Computed values

Task: estimate the r2SCAN+U+rVV10 result for PdNiCl6 (P-31c).
Answer: mean atomic volume 21.9 Å³/atom

Task: estimate the r2SCAN result for BiCaO3 (R-3).
Answer: ε_2^inter(0.5 eV) 11, ε_2^inter(0.75 eV) 1.4, ε_2^inter(1 eV) 0.59, ε_2^inter(1.25 eV) 0.26, ε_2^inter(1.5 eV) 0.10 and ε_2^inter(2 eV) 0.02